DFT results

Ni_W in free-standing monolayer 2H-WS2 was studied in rev-vdW-DF2, where its favored charge state with the Fermi energy at the gap centre equals 0.00 e.
Within rev-vdW-DF2, Se on W's site in free-standing monolayer 2H-WSe2 is found to have a favored charge state with the Fermi energy at the gap centre of 0.00 e.
Within dielectric-dependent range-separated hybrid r²SCAN, a vacancy of S in free-standing monolayer MoS2 (2H) under 2% biaxial compression (remark: a charge is only barely stable) is found to have a favored charge state with the Fermi energy at the gap centre of 0.00 e, a highest stable charge state of 1 e and a smallest stable q (signed) of -1 e.